1. Ru(CO)4* dissociation into Ru(CO)3* and CO* on Ru(0001): harmonic transition-state theory on rev-vdW-DF2 (remark: this method missed its lab check on barriers; a ligand is bound by another atom than usual; it probably has a faster way to split; an earlier saddle may be higher) 200 °C forward rate constant, log10(k/s⁻¹) 11.0, 300 °C forward rate constant, log10(k/s⁻¹) 11.5, 400 °C forward rate constant, log10(k/s⁻¹) 11.9, log10 of the backward rate constant in site⁻¹ s⁻¹ at 300 °C and unit coverages 6.6
2. diamond cubic silicon in Fd-3m, #227, Au_Si–In_Si center, charge -1, spin 1/2, about Cs symmetry, nucleus: Si with 4 Si at 2.36 Å, 3.82 Å from the atom with the most spin, mean of 2 alike: r2SCAN on HSE06 geometries net unpaired spin inside the atomic Voronoi polyhedron 0.030 electrons
3. A-lanthanum oxide, Pt_La: r²SCAN nearest-neighbour Pt–O distance, charge state +2 2.01 angstrom, off-center distance of the Pt dopant, charge state +2 0.29 angstrom, nearest-neighbour Pt–O distance, charge state +1 2.09 angstrom, off-center distance of the Pt dopant, charge state +1 0.31 angstrom, nearest-neighbour Pt–O distance, charge state -1 2.02 angstrom, off-center distance of the Pt dopant, charge state -1 1.18 angstrom
4. single O2 molecule in an interstitial position in amorphous 2:1 Ga-Zn oxide, adjacent to a void, where the charge 0 state is a triplet O2 molecule with no metal bound to either O: r²SCAN (remark: a learned potential made the glass; not checked against measurements, and a related check on crystals missed; one site in one model) (0/-2) CTL below the CBM 0.82 eV, (-1/-2) CTL below the CBM 1.04 eV
5. Ta4N3 in I4/mmm, #139, Bi_Ta, B1-derived structure with ordered vacancies, energetically preferred inequivalent site: RPBE on r2SCAN geometries (remark: not checked against measurements) heat of solution of bismuth (references: bulk Bi and bulk Ta) 5.37 eV
6. corundum (alumina), Li_Al, total magnetic moment 1 μB for q = +1 and 0 μB for q = 0: r²SCAN (remark: the spin is unsure) mass-weighted structural difference ΔQ = (Σ m_i ΔR_i²)^½ between charge states +1 and 0 1.36 amu^½ Å, largest single-atom relaxation between charge states +1 and 0 0.14 angstrom
7. amorphous In-Ga-Zn oxide (In:Ga:Zn = 3:1:1), O atom (of those within 4 Å) whose 1s level changes most at an O vacancy (charge +2): LAK with a full core hole on r2SCAN geometries (remark: such values missed their lab check; a learned potential made the glass; some sites aren't minima in HSE06; some sites include a lasting rearrangement of the glass) O K-edge XAS onset energy averaged over 34 sites (at a cross section of 0.25 Mb, broadened by 1 eV, aligned to the experimental ZnO peak) 531.63 eV, minimum O K-edge absorption onset over 34 sites (cross-section threshold 0.25 Mb, 1 eV broadening, calibrated to the measured ZnO peak) 530.61 eV, 34-site maximum of the O K-shell photoabsorption threshold E_th (0.25 Mb crossing, 1 eV smearing, calibrated to the experimental ZnO peak position) 532.66 eV, standard deviation (1σ) of the O K-edge absorption onset over 34 sites 0.50 eV, mean O K-edge NEXAFS onset of the 5 sites having 2 In, 1 Ga and 1 Zn as bonded neighbours (threshold of 0.25 Mb, spectra broadened by 1 eV and calibrated to the experimental peak of ZnO) 531.75 eV
8. reaction Co(tmeda)Cl2(g) + 2 Zn(C2H5)2(g) → Co(s) + 2 Zn(C2H5)Cl(g) + CH3N(CH3)CHCHN(CH3)CH3(g) + C2H4(g) + C2H6(g) + H2(g), tmeda: tetramethylethylenediamine: optB88-vdW//rev-vdW-DF2 (remark: this method missed its lab check, putting depositions too far uphill) reaction energy (electronic) -0.08 eV, reaction free energy at 200 °C with each gas at 1 bar -2.43 eV, reaction free energy at 300 °C with each gas at 1 bar -2.84 eV, reaction free energy at 400 °C with each gas at 1 bar -3.26 eV